DFT results

formula & system & functional & remark & trap energy above the monoclinic HfO₂ valence band, +2/0 transition [eV] \\
\hline
O vacancy near the interface of m-HfO₂(001) on a-SiO₂ & 0.8 Å into the monoclinic HfO2 from interface 2 & r2SCAN & one site in one model; the defect moves or rebonds away from this site; the same calculation in HSE06 missed its lab check & 3.65 \\